Calculated properties

ωB97M-V/SMD//B3LYP-D4 gives the first intermediate in the aqueous cleavage of the Ge-O bond of Ge(OH)3-OSiH3 (a cluster model of SiGe's oxide) by H3PO4 (1 further explicit water, etchant at 1 mol/L, associative path; at this point: adduct) a Wiberg index of the scissile Ge–O bond to the leaving group of 0.63, an intrinsic atomic orbital (IAO) charge on the Ge center of 1.75 e and a leaving-oxygen IAO charge of -1.01 e. ωB97M-V/SMD//B3LYP-D4 gives the first transition state in the aqueous cleavage of the Ge-O bond of Ge(OH)3-OGe(OH)3 (a cluster model of GeO2) by H3PO4 (1 further explicit water, etchant at 1 mol/L, associative path; at this point: Ge-O forms and H transfer) a Wiberg index of the scissile Ge–O bond to the leaving group of 0.67, an intrinsic atomic orbital (IAO) charge on the Ge center of 1.74 e, a leaving-oxygen IAO charge of -0.92 e and a WBI(Ge–O, forming) of 0.33. ωB97M-V/SMD//B3LYP-D4 predicts that the fourth transition state in the aqueous cleavage of the Ge-O bond of Ge(OH)F2-OGe(OH)3 (a cluster model of GeO2) by HF2⁻ (3 further explicit waters, etchant at 1 mol/L, associative path; at this point: Ge-F forms and H transfer) has a Wiberg index of the scissile Ge–O bond to the leaving group of 0.70, an intrinsic atomic orbital (IAO) charge on the Ge center of 1.82 e, a leaving-oxygen IAO charge of -0.94 e and a WBI(Ge–F, forming) of 0.11. ωB97M-V/SMD//B3LYP-D4 predicts that the third transition state in the aqueous cleavage of the Ge-O bond of Ge(OH)3-OGe(OH)3 (a cluster model of GeO2) by water (4 further explicit waters, in pure water, associative path; at this point: H transfer) has a Wiberg index of the scissile Ge–O bond to the leaving group of 0.43, an intrinsic atomic orbital (IAO) charge on the Ge center of 1.73 e and a leaving-oxygen IAO charge of -0.85 e.